{"compound": "WTa₃", "space_group": "Immm", "system": "isolated Cu solute atom", "method": "r²SCAN", "E_bind(Cu–vac) [eV]": 0.42}
{"compound": "RhRu₅", "space_group": "Cm", "system": "isolated Cu solute atom", "method": "r²SCAN", "E_bind(Cu–vac) [eV]": 0.17}